DFT results

[Rh(NH3)4(H2O)2]³⁺(aq), octahedral, singlet by ωB97M-V/SMD//B3LYP-D4 with no outer waters -> lowest Rh–N(ammine) Wiberg bond index 0.41, largest WBI for Rh-N(ammine) bonds 0.51, Wiberg bond index (WBI) of the Rh–water bond 0.27